AgHfPt$_{2}$ (space group P4/mmm), neutral platinum-on-hafnium antisite defect (PtHf), 32-atom cell, from the pure elements by MACE-MPA-0 (machine-learned potential) => ΔE$_{f}$ 2.89 eV
InCrS3, neutral Cr-on-In antisite in a sheet, 20-atom cell, from the pure elements by DFT-LDA (remark: doubtful: it includes the strain energy of another functional's geometry) => ΔE$_{f}$ 0.06 eV
HfNiPtZn (space group F$\bar{4}$3m), neutral missing platinum atom (VPt), 32-atom cell, from the pure elements by MACE-MPA-0 (machine-learned potential) => ΔE$_{f}$ 2.06 eV
CdPb$_{3}$Sn$_{3}$Te$_{7}$ (space group P1), neutral missing tellurium atom (VTe) (site 7 of 7), 28-atom cell, from the pure elements by optB88-vdW (remark: doubtful: it includes the strain energy of another functional's geometry) => ΔE$_{f}$ 1.89 eV
AlNi$_{7}$ (space group Fm$\bar{3}$m), neutral missing nickel atom (VNi) (next to 12 Ni), 32-atom cell, Al-rich by r2SCAN+rVV10 (remark: doubtful: it includes the strain energy of another functional's geometry) => ΔE$_{f}$ 1.67 eV
Ge$_{7}$Y$_{4}$ (space group P2$_{1}$), neutral missing germanium atom (VGe) (site 3 of 4), 44-atom cell, Y-rich by HSE (remark: doubtful: it includes the strain energy of another functional's geometry) => ΔE$_{f}$ -1.12 eV
Al$_{2}$CaNi$_{3}$ (space group P6/mmm), neutral missing calcium atom (VCa), 36-atom cell, from the pure elements by DFT-LDA (remark: doubtful: it includes the strain energy of another functional's geometry) => ΔE$_{f}$ 2.68 eV
GeHfTi (space group P31m), neutral missing titanium atom (VTi), 27-atom cell, from the pure elements by rev-vdW-DF2 (remark: doubtful: it includes the strain energy of another functional's geometry) => ΔE$_{f}$ 2.55 eV
GaIn$_{6}$N$_{8}$Sc (space group Pm), neutral nitrogen self-interstitial (N$_{i}$), 32-atom cell, from the pure elements by SevenNet-l3i5 (machine-learned potential) (remark: doubtful) => ΔE$_{f}$ 1.22 eV
Pt$_{4}$S$_{3}$Se$_{4}$Te (space group Cm), neutral missing selenium atom (VSe) (site 1 of 4), 24-atom cell, from the pure elements by optB88-vdW (remark: doubtful: it includes the strain energy of another functional's geometry) => ΔE$_{f}$ 1.32 eV
InAl3PAs3 (space group Pm), neutral As vacancy (site 1 of 6), 32-atom cell, from the pure elements by PET-OMat-S (machine-learned potential) => ΔE$_{f}$ 2.61 eV
CdMg$_{2}$Te$_{4}$Zn (space group Amm2), neutral missing tellurium atom (VTe) (next to 1 Cd, 2 Mg and 1 Zn), 48-atom cell, from the pure elements by DFT-LDA (remark: doubtful: it includes the strain energy of another functional's geometry) => ΔE$_{f}$ 2.95 eV